First-principles data

DFT (r2SCAN) run on Ni at the Σ19 (331)[1-10] symmetric tilt grain boundary in fcc Cu, substituting for Cu, 3.59 solute atoms per nm² (remark: the solute's site lies off the boundary plane) finished: minimum Ni-Cu distance = 2.42 Å, shortest Ni–Ni interatomic distance = 2.53 Å, q_Bader(Ni solute) = -0.08 e, normal expansion relative to the clean grain boundary = -0.04 Å